Computed values

According to PBEsol, randomly located oxygen interstitial defects (O_i) in dicobalt silicide (Co2Si) [Pnma] (6.2 per 100 lattice sites, begun with parallel moments) has a typical distance from O to the nearest O of 4.14 Å, a typical distance from O to the nearest Si of 1.80 Å, a typical distance from O to the nearest Co of 2.00 Å, a typical distance from Si to the nearest Si of 2.98 Å, a typical distance from Si to the nearest Co of 2.26 Å and a typical distance from Co to the nearest Co of 2.47 Å.